First-principles data

Cs2TiF4Cl2 (space group C2/m)
functional: DFT (PBEsol)
shortest distance from F to its first shell of neighbours: 1.855 Å
longest distance from F to its first shell of neighbours: 1.855 Å